Formula; Case; Functional; Remark; Result
gas-phase dissociative ionization e⁻ + Si(O)MeCl → SiMeCl⁺ + O + 2 e⁻; -; r2SCAN-D4//ωB97X-D3(BJ); not checked against measurements; thermodynamic threshold energy at 0 K 14.60 eV
gaseous Ti(OMe)3⁻; singlet, anion of: trimethoxotitanium; ωB97X-D3(BJ); more diffuse functions might bind the anion more; "distance from central Ti to ligand O 1.851 Å; O–Ti–O valence angle 120 °"
symmetric Σ51 (551) [1-10] tilt boundary in fcc silver; -; RPBE; not checked against measurements; W_sep 0.95 J/m²
a-SiO₂ with OH coverage of 4.1 nm⁻²; "surface O atom (bonded to Si, and to Hf of the adsorbate; 0.5 Å below the adsorbate-free surface's top heavy atom; one of 3 alike) beside the adsorbed product of the step O-H* + (O)2Hf(C5H5)(NMe2)* → (O)3Hf(C5H5)* + HNMe2 (earlier: HfCp(NMe2)3 binds at O-H and loses NMe2 as HNMe2, then the grafted group loses NMe2 as HNMe2 to another O-H), θ = 0.69 nm⁻²"; r2SCAN ΔSCF on r2SCAN+rVV10 geometries; "its lab check passed, but had no case like this; one small patch, and a learned potential made the glass; the surface is metastable, as it has a lower form; the product may have lower forms"; "O 1s binding energy (referenced to the vacuum level of the adsorbate-free surface, calibrated to one measured line) 537.08 eV; oxygen 1s core-electron binding energy shift (ΔCEBE) from the same level in the substrate -1.13 eV; ΔBE_initial(O 1s) vs. substrate peak -0.57 eV; final-state (screening) contribution to the O 1s binding energy shift from the substrate line -0.56 eV"
the reaction NH* → H* + N* on Hf/N-terminated HfN(100); -; harmonic transition-state theory on optB88-vdW//rev-vdW-DF2; "the same calculation in rev-vdW-DF2 missed its lab check on barriers; the program warned about an electronic state"; "log10 of the forward rate constant in s⁻¹ at 200 °C -8.2; log10 of the forward rate constant in s⁻¹ at 300 °C -4.6; log10 of the forward rate constant in s⁻¹ at 400 °C -2.1; common logarithm of the rate constant of the back reaction in s⁻¹ per site, at 300 °C and unit coverages 2.4"
threefold-coordinated Ga atom with one dangling bond and three N neighbours, near the interface between SiO₂ and the polar faces of GaN; 0.7 Å deep in GaN, interface 1, Ga-face (0001) GaN/SiO₂; HSE06; "one site in one model; this method failed its lab check on Si and SiC"; "(+1/0) charge transition level above the VBM of GaN 3.00 eV; (+1/0) charge transition level below the CBM of GaN 0.21 eV; (+1/0) charge transition level above the VBM of amorphous SiO₂ 4.04 eV; separation between the amorphous SiO₂ conduction-band edge and the +1/0 trap level, EC − Et 3.43 eV"
gaseous RuCl2Br; name: bromodichlororuthenium; ωB97M-V//ωB97X-D3(BJ); a ground state's spin is unsure; energy of the relaxed cation relative to the cation at the neutral geometry -0.12 eV
the gas-phase dissociative electron attachment e⁻ + Cu(OAc)2 → Cu(OAc) + OAc⁻; -; PBE0-D3(BJ)//ωB97X-D3(BJ); not checked against measurements; thermodynamic threshold energy at 0 K 0.58 eV